Pb2SeSrTe2 (C2) by r²SCAN => formation energy -1.07 eV/atom
Al5Co3Ru2 (P4/mmm) by LDA (remark: doubtful: it includes the strain energy of another functional's geometry) => formation energy -0.65 eV/atom
Li2BaMg2Si2 (R-3m) by SevenNet-0 (machine-learned potential) => formation energy -0.32 eV/atom
Al2Pd5Y (I4/mmm) by GGA-PBEsol => formation energy -0.95 eV/atom
Co3Ni (Pmmn) by HSE (remark: doubtful: it includes the strain energy of another functional's geometry) => formation energy -0.01 eV/atom
Se4SnZr (Pmn21) by vdW-DF-cx (remark: doubtful: it includes the strain energy of another functional's geometry) => formation energy -0.79 eV/atom
Ca2Cu11Ge4Zn (I4/mmm) by GGA-PBEsol => formation energy -0.21 eV/atom
H4Ra4STe (Cmmm) by MS2 => formation energy -1.04 eV/atom
BiNaRbTl (R3m) by r²SCAN => formation energy -0.39 eV/atom
Ca3Ga3Ge2Rh (P-62m) by HSE (remark: doubtful: it includes the strain energy of another functional's geometry) => formation energy -0.64 eV/atom
Ag2Se2SnTe (Cmc21) by HSE => formation energy -0.28 eV/atom
BaZn (Pm-3m) by GGA-PBEsol => formation energy -0.14 eV/atom
KGaTe2 (I-42d) by PET-OMat-S (machine-learned potential) => formation energy -0.68 eV/atom
AlGa2In2N5 (Cm) by r²SCAN => formation energy -0.57 eV/atom
CuHfTi (P4/nmm) by PET-MAD-S 1.6 (machine-learned potential) => formation energy -0.13 eV/atom
AgInSeTe (I212121) by GGA-PBEsol => formation energy -0.28 eV/atom